trigonal Sb4AsTe7 in P-3m1, compare: mixture
functional: BEEF-vdW
energy of formation ΔEf at the BEEF-vdW level: -0.047 eV per atom
standard deviation σ_BEEF of the formation energy E_f: 0.041 eV per atom
ensemble uncertainty of the reaction energy for formation from the competing phases: 17 meV atom⁻¹
fraction of the ensemble in which it is lower in energy than the mixture of competing phases: 0.00 %

tetragonal niobium palladium phosphide Nb5Pd4P4 in I4/m, compare: mixture
functional: BEEF-vdW
energy of formation ΔEf at the BEEF-vdW level: -0.727 eV per atom
standard deviation σ_BEEF of the formation energy E_f: 0.151 eV per atom
ensemble uncertainty of the reaction energy for formation from the competing phases: 65 meV atom⁻¹
fraction of the ensemble in which it is lower in energy than the mixture of competing phases: 38 %